Calculated properties

We ran PBEsol on HSE06 geometries on Pt on Si's site next to Sn on Si's site in diamond cubic Si in Fd-3m (charge -1, spin 1/2, about C1 symmetry, nucleus: Pt with 3 Si at 2.31 Å and 1 Sn at 2.56 Å, part of the defect and with the most spin) (remark: transition-metal guests' couplings missed their lab check; not a gapped ground state in this method; sensitive to the k-mesh; rough, as it's sensitive to the k-mesh; the orbital term is left out, and may be large) and found that its axial component (A∥ − A_iso)/2 of the ¹⁹⁵Pt hyperfine tensor is 116 MHz.

When Pt on Ti's site in tetragonal SrTiO3 in I4/mcm (charge +1, spin 1/2, about C1 symmetry, nucleus: Pt with 6 O at 1.93 to 1.99 Å, part of the defect and with the most spin) is calculated with r2SCAN on HSE06 geometries (remark: transition-metal guests' couplings missed their lab check; some of the distortion may be the host's own; the orbital term is left out, and may be large; in a test radical the isotropic part was over 25% off the all-electron value), the axial component (A∥ − A_iso)/2 of the ¹⁹⁵Pt hyperfine tensor is -175 MHz.